{"formula": "C8H8CuN10O4", "sg": "P2_1/c", "xc": "r²SCAN+rVV10", "volume [Å³/atom]": 10.1}
{"formula": "MoTaTi2", "sg": "F-43m", "xc": "r²SCAN", "volume [Å³/atom]": 16.9}
{"formula": "Co3Li4NiO16P4", "sg": "Pm", "xc": "r²SCAN+U", "volume [Å³/atom]": 10.1}
{"formula": "Ac2CaO6Pt", "sg": "P2_1/c", "xc": "r²SCAN", "volume [Å³/atom]": 14.4}